Simulation summary

compound & space group & system & functional & remark & result & measured \\
\hline
YAlO3 & R32 & - & DD-PBE0 & - & theoretical band gap 6.8 eV & - \\
ScRh$_{3}$B$_{2}$ & P6/mmm & under +3% shear between [0001] and [1$\bar{1}$00] & PET-OMAD-S (machine-learned potential) & - & strain-induced change in total energy 3.746 meV per atom; shear stress component 3.268 GPa & - \\
RhCuTe$_{4}$ & P2/m & uniaxial [100] strain of +0.8% & DFT-PBEsol & - & lowest zone-centre optic mode frequency (negative when imaginary) 66.25 cm⁻¹ & - \\
ordered Mg$_{0.25}$Cd$_{0.75}$Te & Pmm2 & under +3.6% shear between [001] and [010] & DFT-PBEsol & - & lowest zone-centre optic mode frequency (negative when imaginary) 32.49 cm⁻¹ & - \\
In$_{4}$N$_{3}$Sb & Pm & - & DFT (LDA) & - & volume per atom 19 A^3/atom & - \\
Pb$_{5}$C$_{2}$Ge$_{2}$Sn & R3m & - & r²SCAN+SOC & - & formation energy per atom 0.9 eV per atom & - \\
ω-Nb & P6/mmm & uniaxial [1$\bar{1}$00] strain of -1.5% & HSEsol & - & theoretical band gap 0.0 eV & unstrained Nb (phase not stated): band gap 0 eV (a metal, no gap) \\
BaZnAsH & P3m1 & - & DFT-HSE06 & - & formation energy per atom -0.8 eV per atom & - \\
Mg$_{2}$ZnSn$_{3}$O$_{6}$ & Fmm2 & - & DFT-r2SCAN & - & formation energy per atom -1.8 eV per atom & - \\
Ga$_{3}$AlP$_{2}$As$_{2}$ & Amm2 & - & r²SCAN+D3(BJ)-ATM & - & theoretical band gap 1.6 eV & - \\
Cu$_{2}$SnS$_{3}$ & Imm2 & +1% biaxial strain parallel to (001) & HISS & - & strain-induced change in total energy 1.053 meV per atom; average of the two in-plane principal stresses (tension taken as positive) 0.843 GPa & - \\
HfVSi$_{2}$O$_{7}$ & C2 & under 1.5 GPa & WC & - & magnetization M 0.3 μB per atom & - \\
RbNaZnS$_{2}$ & C2/c & - & r²SCAN+D3(BJ) & - & theoretical smallest direct gap 3.028 eV & - \\
K$_{3}$O$_{4}$F & I4/mmm & - & DFT-HSE06 & without LO-TO splitting & highest-frequency Γ mode without LO–TO splitting 1281 cm⁻¹ & - \\
In2Se & P-3m1 & - & HSEsol+SOC & - & lowest zone-centre optic mode frequency (negative when imaginary) 80.73 cm⁻¹ & - \\
MgScIrPt & F$\bar{4}$3m & - & DFT (LDA) & - & formation energy per atom -0.9 eV per atom & - \\
W2Ta2S7Se & P3m1 & - & DFT (LDA) & doubtful: it includes the strain energy of another functional's geometry & formation energy per atom -1.1 eV per atom & - \\
V2WMo & Fm-3m & at 3 GPa & DFT-PBEsol & - & volume per atom 14 A^3/atom & - \\
SrCuYSe$_{3}$ & P2$_{1}$/m & - & DFT-PBEsol & - & G$_{Hill}$ 29.13 GPa; Young's modulus (Voigt–Reuss–Hill average) 73.55 GPa; Hill-averaged Poisson ratio 0.262; longitudinal wave velocity of the polycrystalline aggregate 4.092 km/s; isotropic aggregate V$_{S}$ 2.322 km/s & - \\
CuFeSe2 & P-4m2 & on the lattice of MnFeSe2 & DFT (LDA) & - & magnetization M 0.7 μB per atom & - \\
Mg5SSe4 & Immm & - & DFT-r2SCAN & - & unit cell dimension a 3.824 Å; b lattice parameter 5.414 Å; lattice constant c 19.14 Å; density 3.935 g/cm^3; mean NN distance 2.680 Å & - \\
ZrAg$_{2}$In & P2/m & - & DFT-r2SCAN & doubtful & formation energy per atom -0.1 eV per atom & - \\
FeRh4 & I4/m & - & DFT-PBEsol & not the ground state & B$_{0}$ 257 GPa & - \\
CaAuIn$_{2}$ & Cmcm & - & DFT-PBEsol & - & formation energy per atom -0.6 eV per atom & - \\